Compound; Space group; Case; Functional; Remark; Result
TiAu₄; I4/m, tetragonal; for T = 600 K; r2SCAN; -; "median phonon MFP for thermal transport 5.2 nm; median group velocity v_g of the heat carriers 1.5 km s⁻¹; median relaxation time of heat-carrying phonons 3.0 ps"
Sr₃P₆O₆N₈; P3̄, trigonal; for T = 300 K; r2SCAN; -; "median phonon MFP for thermal transport 12 nm; median group velocity v_g of the heat carriers 2.7 km s⁻¹; median relaxation time of heat-carrying phonons 5.2 ps"
Ca2MnAs2; Cmc21; -; r2SCAN; -; "shortest Mn–As bond length 2.53 angstrom; shortest Ca–As bond length 2.89 angstrom"
ZnIn₂Se₂S₂; C2, monoclinic; for T = 300 K; r²SCAN+rVV10; -; "phonon thermal conductivity (κ_ph) 6.1 W/m·K; κ_L (isotopically pure) 6.2 W/m·K; lattice thermal conductivity at a grain size of 100 nm 3.2 W/m·K; lattice thermal diffusivity 4.0 mm²/s; ρc_v 1.53 MJ/(m³ K); heat-capacity-weighted anharmonic linewidth-to-frequency ratio in percent 1.3"
BaB12H12; P31c; -; r2SCAN; -; "elastic modulus c11 29.7 GPa; elastic modulus c12 13.8 GPa; elastic modulus c13 11.2 GPa; elastic modulus c33 33.6 GPa; elastic modulus c44 9.1 GPa; elastic modulus c15 -0.5 GPa"
alpha-LiAB; -; valence-band holes; r²SCAN + SOC; -; "maximum PF/τ at room temperature 19 ×10¹⁰ W/(m K² s); maximum PF/τ at 600 K 32 ×10¹⁰ W/(m K² s); maximum PF/τ at 900 K 40 ×10¹⁰ W/(m K² s)"
Zn₂Ti₃O₈; P4₃32, cubic; -; r2SCAN; -; "high-frequency edge of the phonon DOS 792 cm⁻¹; frequency of the highest longitudinal optical (LO) mode at the Γ point 790 cm⁻¹; average phonon frequency 379 cm⁻¹; Debye temperature from the mean phonon frequency 727 K; largest phonon DOS gap 29 cm⁻¹; zero-point energy (ZPE) 70.5 meV atom⁻¹"
MgMn2F6; P42/mnm; -; r²SCAN+U; -; "phonon contribution to the Helmholtz free energy (T = 50 K) 50 meV atom⁻¹; phonon contribution to the Helmholtz free energy (T = 100 K) 48 meV atom⁻¹; phonon contribution to the Helmholtz free energy (T = 200 K) 37 meV atom⁻¹; phonon contribution to the Helmholtz free energy (T = 298 K) 16 meV atom⁻¹; phonon contribution to the Helmholtz free energy (T = 600 K) -85 meV atom⁻¹; phonon contribution to the Helmholtz free energy (T = 1000 K) -278 meV atom⁻¹"
Rb₂P₃; Fmmm, orthorhombic; valence-band holes; HSE06 + SOC; -; "Seebeck coefficient S at room temperature and doping concentration 1e+18 cm⁻³ 467 uV/K; Seebeck coefficient S at room temperature and doping concentration 1e+19 cm⁻³ 273 uV/K; Seebeck coefficient S at room temperature and doping concentration 1e+20 cm⁻³ 108 uV/K; Seebeck coefficient S at room temperature and doping concentration 1e+21 cm⁻³ 29 uV/K"
Sr4Bi2O; I4mm; -; r²SCAN+rVV10; -; "Sr RMS displacement per axis at 298 K 0.112 angstrom; Bi RMS displacement per axis at 298 K 0.103 angstrom; O RMS displacement per axis at 298 K 0.160 angstrom"
V4SiSe4S4; F-43m; -; r²SCAN+U and PBEsol+U; -; ω_LO,max 420 cm⁻¹
Cu₂HgSiTe₂Se₂; Fmm2, orthorhombic; for T = 300 K; r²SCAN+rVV10; -; "median phonon MFP for thermal transport 10 nm; median group velocity v_g of the heat carriers 1.5 km s⁻¹; median relaxation time of heat-carrying phonons 7.4 ps"
MgScO(BO3); Pnma; holes; HSE06 + SOC; -; "Seebeck coefficient S at T = 600 K and doping concentration 1e+18 cm⁻³ 762 uV/K; Seebeck coefficient S at T = 600 K and doping concentration 1e+19 cm⁻³ 564 uV/K; Seebeck coefficient S at T = 600 K and doping concentration 1e+20 cm⁻³ 366 uV/K; Seebeck coefficient S at T = 600 K and doping concentration 1e+21 cm⁻³ 172 uV/K"
InSbS; Cm; -; r²SCAN + SOC; The undoped crystal's own electrons and holes change the coefficient by 10 μV/K or more up to 10¹⁸ per cm³ at 900 K, and the second set's often at heavier doping and lower temperature too. Those values hang on the gap, and on giving electrons and holes the same relaxation time. r2SCAN usually makes a gap too narrow. HSE06 gives these bands a gap of 1.22 eV; "ratio of electrical conductivity to relaxation time at 600 K without doping 0.00067 ×10¹⁸ per Ω m s; ratio of electrical conductivity to relaxation time at 900 K without doping 0.025 ×10¹⁸ per Ω m s"
molybdenum dinitride; P6₃/mmc, hexagonal; for T = 300 K; r2SCAN; -; "lattice contribution to the thermal conductivity parallel to a 120 W/m·K; lattice contribution to the b-axis thermal conductivity 120 W/m·K; c-axis lattice thermal conductivity 140 W/m·K"
EuBi2O4Cl; P4/mmm; -; r2SCAN; -; "phonon contribution to the Helmholtz free energy (T = 50 K) 46 meV atom⁻¹; phonon contribution to the Helmholtz free energy (T = 100 K) 43 meV atom⁻¹; phonon contribution to the Helmholtz free energy (T = 200 K) 28 meV atom⁻¹; phonon contribution to the Helmholtz free energy (T = 298 K) 4 meV atom⁻¹; phonon contribution to the Helmholtz free energy (T = 600 K) -110 meV atom⁻¹; phonon contribution to the Helmholtz free energy (T = 1000 K) -319 meV atom⁻¹"
AgInSnS₄; Imma, orthorhombic; -; r2SCAN; -; "Fröhlich α (electrons) 0.478; conduction-band polaron binding energy 16 meV; m*_pol (electron) 0.18 m_0; average ħω_LO 33 meV"
CsCl-type calcia; -; valence-band holes; HSE06 + SOC; -; "Seebeck coefficient S at room temperature and doping concentration 1e+18 cm⁻³ 598 uV/K; Seebeck coefficient S at room temperature and doping concentration 1e+19 cm⁻³ 401 uV/K; Seebeck coefficient S at room temperature and doping concentration 1e+20 cm⁻³ 211 uV/K; Seebeck coefficient S at room temperature and doping concentration 1e+21 cm⁻³ 71 uV/K"
GaIrS; Pmn2₁, orthorhombic; -; r2SCAN; -; "wavenumber of the most intense infrared band 268 cm⁻¹; integrated molar absorption coefficient of the strongest IR band 155 km/mol; sum of IR intensities 672 km/mol; ω_LO,max 419 cm⁻¹"
PbTi₂O₆; C2/m, monoclinic; -; r2SCAN; -; "O rms displacement from equilibrium along a, ⟨u_a²⟩^(1/2), at 298 K 0.082 angstrom; rms displacement of O along the b axis at 298 K 0.085 angstrom; rms vibrational amplitude of oxygen in the c direction at 298 K 0.084 angstrom"
Co₂Pt₃Cu; P4/mmm, tetragonal; -; PBEsol; -; "current-weighted carrier mean free path ℓ (300 K) 30 nm; spin polarisation of the current towards the majority spin 80 %"
ZnMnCr₄Te₈; F4̄3m, cubic; -; r²SCAN+rVV10; -; volume per atom 26.5 Å³ per atom
Cs₂NbI₂Br₄; I4/mmm, tetragonal; -; r²SCAN+rVV10; without LO-TO splitting; highest Γ-point phonon frequency 228 cm⁻¹
Ba4Hf3O10; I4/mmm; -; r2SCAN; -; "rms vibrational amplitude of barium in the c direction at 298 K 0.076 angstrom; r.m.s. amplitude of thermal vibration of Ba transverse to the c-axis at T = 298 K 0.084 angstrom; rms vibrational amplitude of hafnium in the c direction at 298 K 0.058 angstrom; r.m.s. amplitude of thermal vibration of Hf transverse to the c-axis at T = 298 K 0.053 angstrom; rms vibrational amplitude of oxygen in the c direction at 298 K 0.091 angstrom; r.m.s. amplitude of thermal vibration of O transverse to the c-axis at T = 298 K 0.096 angstrom"